Computed values

| Crystal | Symmetry | System | Functional | Remark | Result |
|---|---|---|---|---|---|
| Hf(NEtMe)4 adsorbed on bare Pt(111) | - | molecular adsorbate, areal density 0.60 nm⁻² | r2SCAN+rVV10 | this method missed its lab check | adsorption energy (negative if bound) -4.35 eV |
| amorphous Ga-Zn oxide (Ga:Zn = 1:5) | - | Zn atom (bonded to 4 O; 3.32 Å from the defect) at an O vacancy holding one H (charge -1; as H on metal; the missing O was bonded to 1 Ga and 3 Zn; nearest metals Zn at 1.4 Å, Zn at 1.9 Å, Zn at 2.0 Å, Ga at 2.3 Å and Zn at 3.3 Å) | r2SCAN | such values missed their lab check; a learned potential made the glass; it may ionize in a larger cell; metals trap two of the electrons, and in HSE06 such forms are almost never as stable as charge +1 | ⁶⁷Zn quadrupolar coupling constant C_Q 20.0 MHz; electric-field-gradient (EFG) asymmetry η 0.69 |
| clean (0001) surface of ruthenium | - | reaction Ru(dmbd)(CO)3 → C9H9O3Ru* + H* (by C-H scission; Ru(dmbd)(CO)3 = tricarbonyl(2,3-dimethylbutadiene)ruthenium) at a full inhibitor layer of trimethoxy(propyl)silane (bound by Si(nPr)(OMe)3 → SiC6H15O3* + ½ H2; 1.9 per nm²), A = 1.57 nm² per cell | r2SCAN+rVV10 | an unconfirmed saddle; the inhibitors move aside, over an unknown barrier | transition-state C–H distance (reacting atoms) 1.56 Å; transition-state H–Ru distance (reacting atoms) 1.69 Å; transition-state C–Ru distance (reacting atoms) 2.34 Å |
| Ta | Im-3m | Cl migration by the interstitial mechanism | r2SCAN+rVV10 on rescaled r2SCAN geometries | not checked against measurements | migration energy for three-dimensional diffusion excluding zero-point energy 1.11 eV; ZPE-corrected 3D migration barrier (ZPE from r2SCAN) 1.10 eV |
| In-Ga-Zn oxide (amorphous, 2:1:1 metal atomic ratio) | - | Zn atom (bonded to 4 O; 2.56 Å from the defect) at interstitial H (charge +1; as a hydroxyl; nearest metals Zn at 2.6 Å, In at 2.6 Å, In at 2.6 Å, Zn at 3.0 Å and Ga at 3.0 Å) | r2SCAN | such values missed their lab check; a learned potential made the glass; the sign means little, as η is near 1 | ⁶⁷Zn quadrupolar coupling constant C_Q 30.2 MHz; electric-field-gradient (EFG) asymmetry η 0.92 |
| Nb_Zr defect in a free-standing 1T-ZrSe₂ monolayer | - | - | r2SCAN+rVV10 | depends on the cell's size; such values missed their lab check | (−2/−1) charge transition level above the VBM 1.10 eV; (−2/−1) charge transition level below the CBM -0.26 eV; ε(-1/-2) vs. vacuum -4.89 eV |
| bare TiN(100) surface | - | reaction Hf(NEtMe)4 → C12H31HfN4* + H* (by C-H scission, on the surface's metal atoms; Hf(NEtMe)4 = tetrakis(ethylmethylamido)hafnium), A = 1.16 nm² per cell | r2SCAN+rVV10 | not checked against measurements | ΔEr for forming the adsorbed products from the non-interacting reactants -2.44 eV |
| a-SiO₂ (4.1 OH/nm²) | - | reaction O-H* + Ru(EtCp)2 → O-Ru(EtCp)* + EtCpH (Ru(EtCp)2 = bis(ethylcyclopentadienyl)ruthenium) at a full inhibitor layer of hexamethyldisilazane (bound by SiMe3(NHSiMe3) + H* → SiC3H9* + SiC3H11N; 2.8 per nm²), less one molecule per cell,, A = 1.45 nm² per cell | rev-vdW-DF2//r2SCAN+rVV10 | not checked against measurements; one patch of a glass that a learned potential made; the slab has a lower form | transition-state level, with the zero of energy at the separated reactants 1.64 eV; transition-state energy relative to the adsorbed state 2.30 eV; ΔEr for forming the adsorbed products from the non-interacting reactants 0.87 eV; reaction energy including product desorption, relative to the separated reactants 2.00 eV |
| gas-phase reaction LaF3 + H2O → LaF2(OH) + HF | - | - | PBE0-D3(BJ) | not checked against measurements | ΔrH(298 K) 61.4 kJ/mol; reaction entropy ΔSr (298 K, 1 bar) 6 J/(mol K) |
| Sn(NMe2)4 adsorbed on bare Mo(110) | - | molecular adsorbate, areal density 0.89 nm⁻² | rev-vdW-DF2 | the same calculation in r2SCAN+rVV10 missed its lab check; at best metastable, as a reacted form is lower in r2SCAN+rVV10 | adsorption energy (negative if bound) -3.35 eV |
| amorphous HfO2 with 6.7 OH per nm², after replacing 0.8 OH per nm² by Br | - | 1.20 nm² cell | RPBE//r2SCAN+rVV10 | one patch of a glass that a learned potential made | vacuum-level shift ΔE_vac from the unmodified surface, with the slab-interior potential as reference 0.72 eV |
| ordered In₀.₇₅Al₀.₂₅As | P-43m, No. 215 | Ta dopant on an Al site (Ta_Al), ordered compound, μi set to the pure elements | r2SCAN+rVV10 with HSE06 band edges | not checked against measurements | energy of defect formation with the Fermi level at the gap centre 2.12 eV; equilibrium charge state for a mid-gap Fermi level 2 e |